With rMS-RPBEl, we obtain for Co1 Cu1 Sn4 in P4/mmm a cell volume per atom of 21 Å³ per atom.
With SevenNet-l3i5 (machine-learned potential), we obtain for CaMnSi2O6 in R-3 (-1% uniaxial strain along [11-20]) a lowest zone-centre optic mode frequency (negative when imaginary) of 122.7 1/cm.
When Al0.5In0.5N (alloy, wurtzite, P63mc) is measured, the optical gap is 2.56 eV (film, sputtered on sapphire, degenerate n-type 10^20-10^21 cm-3, Burstein-Moss shifted). Calculations on Al1 In1 N2 in P3m1 with HSE06@PBE yield a calculated electronic band gap of 2.1 eV.
With DFT (r2SCAN), we obtain for Co2 P2 S1 Se1 in P21 a formation energy from the elements of -0.5 eV atom⁻¹.
With HSE06+D3(BJ), we obtain for Mo3 S3 Se2 Te1 in P3m1 (-0.8% [1-100] uniaxial strain) an E_strained − E_unstrained of 0.806 meV/atom and an applied uniaxial stress (σ > 0 for tension) of -1.781 GPa.
Calculations on Ti4 Zr1 in I4/m with rev-vdW-DF2 yield a cell volume per atom of 18 Å³ per atom.
Calculations on Mo1 Pt2 Zn1 in P4/mmm with HSE12+SOC (remark: without LO-TO splitting) yield an ω_max(Γ) of 235 1/cm.
Calculations on Cd4 S3 Se1 in I4/mmm (-1% [100] uniaxial strain) with DFT-PBEsol yield a cell volume per atom of 20 Å³ per atom.
With PET-OMAD-S (machine-learned potential), we obtain for FeB-type HfB in Pnma a bulk modulus of 176 GPa.
With PET-OMat-S (machine-learned potential), we obtain for Co1 In2 Ni1 Sb2 in R3m (-1% equibiaxial strain in (10-10)) a cell volume per atom of 20 Å³ per atom.
With hybrid DFT (HSE06), we obtain for Ge1 Ir1 Zr1 in P-62m (remark: doubtful: it includes the strain energy of another functional's geometry) a formation energy from the elements of -1.1 eV atom⁻¹.
Calculations on Al1 Pd2 Sr1 Ti1 in I-4m2 (keeping the SrScPd2Al lattice) with rVV10 yield a calculated electronic band gap of 0.0 eV.
With r2SCAN+rVV10, we obtain for S2 Se3 Sn3 Te1 in P3m1 (remark: doubtful: it includes the strain energy of another functional's geometry) a formation energy from the elements of -0.4 eV atom⁻¹.
Calculations on Al1 Ba3 N3 in P63/m with DFT (r2SCAN) yield a formation energy from the elements of -0.9 eV atom⁻¹.
Calculations on C1 N1 Sn2 Zr4 in P-3m1 with DFT (r2SCAN) yield an electron-phonon resistivity at 300 K of 20 micro-ohm cm.
Calculations on F6 Os1 Rb1 in R-3m (keeping the CsOsF6 lattice) with HSE12 yield a calculated electronic band gap of 4.4 eV.
With AM05, we obtain for Cd3 Mg2 Se2 Te3 in R3m a calculated minimum direct band gap of 0.666 eV.
Calculations on Ta5NbTe6 in P-62m with DFT-PBEsol yield an electronic density of states near the Fermi level (within about 0.4 eV) of 0.708 states/eV per atom, a G_H of 64.83 GPa, a polycrystalline Young's modulus (Hill) of 168.5 GPa, a frequency of the highest optical mode at Γ in the computed cell of 221.6 1/cm, a formation energy referenced to the P-6m2 phases of NbTe and TaTe of -3.163 meV/atom and a Poisson's ratio (Hill) of 0.300.
Calculations on C1 O3 Sr1 in R3m (+1% [1-100] uniaxial strain) with HSE12s yield a lowest zone-centre optic mode frequency (negative when imaginary) of 94.66 1/cm.
With DFT (r2SCAN), we obtain for Ga2 Sc1 Sr1 Zn2 in P-3m1 a ρ_ph(300 K) in the ab plane of 21.45 micro-ohm cm, a ρ_c (phonon-limited, 300 K) of 46.41 micro-ohm cm, a λ_e-ph of 0.345 and an average distance an electron travels between collisions at 300 K of 8.639 nm.
With DFT (r2SCAN), we obtain for Cl6 Fe1 Li1 in P-1 a net magnetic moment μ of 0.0 μB/atom.
Calculations on C4 Mo1 Si3 in P3m1 with DFT-PBEsol yield a lowest zone-centre optic mode frequency (negative when imaginary) of 113.0 1/cm.
With DFT-PBEsol, we obtain for Co2 Fe1 in C2/c (uniaxially strained by +2.4% along [010], zero transverse strain) an electronic density of states near the Fermi level (within about 0.2 eV) of 1.070 states/eV per atom, a spin polarization P close to the Fermi level of -55.69 %, a largest local magnetic moment (spin contribution) of 2.565 μ_B, an E_strained − E_unstrained of 5.494 meV/atom and an applied uniaxial stress (σ > 0 for tension) of 6.728 GPa.
Calculations on MoP in P-6m2 with DFT (r2SCAN) yield an electronic density of states near the Fermi level (within about 0.4 eV) of 0.385 states/eV per atom, an unscreened plasma energy averaged over polarisation directions of 5.499 eV, an unscreened plasma energy in the basal plane of 5.179 eV, a c-axis unscreened plasma energy of 6.089 eV, an orientationally averaged ρλ figure of merit of 11.46 10⁻¹⁶ Ω m² and an in-plane ρλ product of 13.08 10⁻¹⁶ Ω m².